Calculations on Ti3FeNi2 (P4/mmm) with r2SCAN yield an elastic stiffness constant C11 of 210 GPa, an elastic stiffness constant C12 of 104 GPa, an elastic stiffness constant C13 of 136 GPa, an elastic stiffness constant C33 of 218 GPa, an elastic stiffness constant C44 of 51.8 GPa and an elastic stiffness constant C66 of 59.6 GPa.
Calculations on hexagonal EuRh6Si4 (P-6m2, #187) with r2SCAN yield an electron occupation of the 3p subshell per silicon atom of 2.6 and a band center ε_3p − EF of occupied Si states of -4.25 eV.
With r²SCAN+rVV10, we obtain for CuAu-type In0.5Ga0.5As an in-plane electron effective mass m*ab of 0.032 m_0 and a me* along c of 0.045 m_0.
With r²SCAN+rVV10, we obtain for monoclinic C17H18Br2N2O (C2/c, #15) an average QTAIM charge of C of 0.17 e, an average QTAIM charge of H of 0.05 e, an average QTAIM charge of O of -1.20 e, an average QTAIM charge of N of -1.22 e and an average QTAIM charge of Br of -0.06 e.